trigonal Cd3 Se5 Sn3 Te1 (space group P3m1, #156) | GGA-PBEsol | density: 6.752 g/cm^3 | mean nearest-neighbour (NN) spacing: 2.886 Å | lattice parameter a: 4.150 Å | c: 20.05 Å | Cd-site bond length averaged over the 6 nearest neighbours: 2.865 Å
monoclinic S4 Se4 Si1 Sn3 (space group P2/m, #10) | r2SCAN+D3(BJ) | CBM effective mass: 0.38 m₀
rhombohedral Li1 Rh1 Se2 (space group R-3m, #166) | r²SCAN | formation energy: -0.82 eV/atom
BaPb4Te5 (space group Immm) | PET-MAD-S 1.6 (machine-learned potential) | formation energy: -0.83 eV/atom
tetragonal Co1 Cu1 O4 (space group I4_1md, #109), at 8 GPa | GGA-PBEsol | volume: 8.7 Å^3/atom
tetragonal C4 O1 Zr8 (space group P-4m2, #115), +1.5% biaxial strain in the (001) plane, other dimensions held | r²SCAN | mean nearest-neighbour (NN) spacing: 2.281 Å | shortest bond length from C to its first coordination sphere: 2.203 Å | longest C–neighbour distance in the first coordination sphere: 2.358 Å
RuCu4Au4 (space group I4/mmm), on the lattice of RuCu4Ni4 | r²SCAN | mean nearest-neighbour (NN) spacing: 2.431 Å | Au-site bond length averaged over the 12 nearest neighbours: 2.549 Å
LiAg2TaSe4 (space group I-4), -4.5% uniaxial strain along [100], other dimensions held | GLLB-SC | calculated Eg^dir: 2.385 eV
hexagonal Cu1 Sr1 (space group P6_3/mmc, #194) | HSE | elastic stiffness coefficient c33: 32.58 GPa | elastic stiffness coefficient c44: 7.18 GPa | Poisson's ratio (Voigt–Reuss–Hill average): 0.294 | longitudinal sound velocity vl (polycrystalline): 3.082 km/s | transverse wave speed cT in a polycrystalline solid: 1.666 km/s | elastic Debye temperature θD: 173.9 K
tetragonal Cd1 Hg2 Mg1 Te4 (space group P4mm, #99) | PET-MAD-S 1.6 (machine-learned potential) | minimum optical phonon frequency ω_min at the Γ point (imaginary modes negative): 26.61 cm⁻¹
trigonal Ba1 Pd2 Sb2 Zr1 (space group P-3m1, #164) | MS-PBEl | density of electronic states g(E) within roughly 0.2 eV on either side of the Fermi level: 0.492 states/eV per atom
orthorhombic F (fluorine) (space group Cmce, #64) | LDA | volume: 9.8 Å^3/atom